{"formula": "olivine LiMgPO4", "observed": "static permittivity = 6.4 (ceramic, sintered at 950 °C)", "xc": "r²SCAN", "static dielectric constant": 7.1}
{"formula": "K4BeAs2", "sg": "R-3m", "xc": "r2SCAN and r2SCAN+rVV10", "static dielectric constant": 7.6}
{"formula": "Li2Si3O7", "sg": "Pbcm", "xc": "r²SCAN", "static dielectric constant": 4.7}
{"formula": "ordered BaHf0.5Ti0.5N2", "sg": "P4mm", "xc": "r²SCAN", "static dielectric constant": 29.4}
{"formula": "C12H18", "sg": "P-1", "xc": "r2SCAN and r2SCAN+rVV10", "static dielectric constant": 2.9}
{"formula": "Au2(Se2O5)(SeO3)2", "sg": "C2/c", "xc": "r²SCAN", "static dielectric constant": 7.3}
{"formula": "LiYb2Cl5", "sg": "C2/c", "xc": "r²SCAN", "static dielectric constant": 11.5}
{"formula": "Sc2O2S", "sg": "P63/mmc", "xc": "r²SCAN", "static dielectric constant": 16.7}
{"formula": "half-Heusler HfRhSb", "xc": "r²SCAN", "static dielectric constant": 20.6}
{"formula": "AgRhF4", "sg": "P21/c", "xc": "r²SCAN", "static dielectric constant": 9.9}
{"formula": "AlSbO4", "sg": "Cmmm", "observed": "AlSbO4 (P42/mnm): static permittivity = 6.3 (ceramic, at 4 GHz)", "xc": "r²SCAN", "static dielectric constant": 10.4}
{"formula": "GaGeMoO6", "sg": "P42nm", "xc": "r2SCAN+U and HSE06", "static dielectric constant": 24.6}